{"compound": "Na3Sc2(PO4)3", "space_group": "C2/c", "method": "DFT-r2SCAN", "net magnetic moment μ [μB/atom]": 0.00}
{"compound": "Ni₂AlSi₃", "space_group": "Pn3̄m", "method": "DFT-r2SCAN", "net magnetic moment μ [μB/atom]": 0.00}
{"compound": "CrB-type LaGa", "space_group": "Cmcm", "method": "DFT-PBE", "net magnetic moment μ [μB/atom]": 0.00}
{"compound": "LaPt", "space_group": "Cmcm", "method": "r2SCAN+rVV10", "net magnetic moment μ [μB/atom]": 0.00}
{"compound": "thallium antimony telluride", "space_group": "R3̄m", "method": "r2SCAN+rVV10", "net magnetic moment μ [μB/atom]": 0.00}
{"compound": "ThIr₅", "space_group": "P6/mmm", "method": "r2SCAN+rVV10", "net magnetic moment μ [μB/atom]": 0.00}
{"compound": "LiGaP₂S₆", "space_group": "P312", "method": "optB86b-vdW", "net magnetic moment μ [μB/atom]": 0.00}
{"compound": "PrNb6Sn6", "space_group": "P6/mmm", "method": "DFT-r2SCAN", "remark": "4f moments left out", "net magnetic moment μ [μB/atom]": 0.00}
{"compound": "NbSe₂Cl₂", "space_group": "P1̄", "method": "r2SCAN+rVV10", "net magnetic moment μ [μB/atom]": 0.00}
{"compound": "ThNH", "space_group": "R3̄m", "method": "r2SCAN+rVV10", "net magnetic moment μ [μB/atom]": 0.00}
{"compound": "SrTaAsO6", "space_group": "P312", "method": "DFT-PBE", "net magnetic moment μ [μB/atom]": 0.00}
{"compound": "lead molybdate", "space_group": "P2₁3", "method": "DFT-r2SCAN", "net magnetic moment μ [μB/atom]": 0.00}